1. hydroxylated wurtzite ZnO(0001) with a bridging OH density of 5.6 × 10¹⁴ cm⁻², surface O atom (bonded to 2 H and Zn; donating 2 H bonds to O; 0.6 Å above the adsorbate-free surface's top heavy atom) beside reacted iPrOH (split into C3H7O (on Zn) and H (on O)), coverage 0.92 × 10¹⁴ cm⁻²: HSE06 ΔSCF on r2SCAN+rVV10 geometries (remark: the slab has an unscreened polarization field; the slab's own field lowers the top's lines by roughly 0.2 eV against the substrate's; other products may be lower) O 1s binding energy (referenced to the vacuum level of the adsorbate-free surface, calibrated to one measured line) 535.46 eV, ΔBE(O 1s) vs. the substrate peak 2.34 eV
2. α-cristobalite SiO<sub>2</sub>(101) surface with 4.9 single silanol groups per nm², surface O atom (bonded to Si, and to Ni of the adsorbate; level with the adsorbate-free surface's top heavy atom) beside the adsorbed product of the step O-Ni(C5H5)* + HCOOH → O-Ni(O2CH)* + CpH (earlier: NiCp2 binds at O-H and loses Cp as CpH), coverage 0.61 × 10¹⁴ cm⁻²: HSE06 ΔSCF on r2SCAN+rVV10 geometries (remark: its lab check passed, but had no case like this; the product may have lower forms) O 1s binding energy (referenced to the vacuum level of the adsorbate-free surface, calibrated to one measured line) 536.34 eV, ΔBE(O 1s) vs. the substrate peak -1.62 eV
3. hydroxylated (0001) surface of α-Al<sub>2</sub>O<sub>3</sub> with a bridging OH density of 15.3 nm⁻², surface O atom (bonded to H and 2 Al, and to Hf of the adsorbate; level with the adsorbate-free surface's top heavy atom) beside the adsorbed product of the step O-H* + O-Hf(OH)3* → (O)2Hf(OH)2* + H2O (earlier: HfCl4 binds at O-H and loses Cl as HCl, then H2O replaces the grafted group's Cl with OH, releasing HCl (three times)), coverage 0.73 × 10¹⁴ cm⁻²: PBEsol ΔSCF on r2SCAN+rVV10 geometries (remark: its lab check passed, but had no case like this; the product may have lower forms) O 1s binding energy (referenced to the vacuum level of the adsorbate-free surface, calibrated to one measured line) 536.40 eV, ΔBE(O 1s) vs. the substrate peak 2.06 eV
4. hydroxylated monoclinic HfO2(001), with 7.6 bridging OH per nm², O atom (bonded to C, and to Hf of the surface) of intact adsorbed HCOOH, coverage 0.95 per nm²: r2SCAN ΔSCF on r2SCAN+rVV10 geometries (remark: its lab check passed, but had no case like this; at best metastable, as a reacted form is lower) O 1s binding energy (referenced to the vacuum level of the adsorbate-free surface, calibrated to one measured line) 538.20 eV, ΔBE(O 1s) vs. the substrate peak 2.90 eV, O 1s CLS in the initial-state approximation, relative to the substrate peak 1.46 eV, final-state term of ΔE<sub>B</sub>(O 1s) relative to the substrate peak 1.44 eV